Calculated properties

According to DFT (r2SCAN), the (111) surface of YNiSb (F-43m) (ending in Y over Ni) has a work function of 3.07 eV.

At the DFT (r2SCAN) level, the (100) face of tetragonal Ta₅As₄ (I4/m) (terminated by As over Ta) shows a work function of 3.81 eV.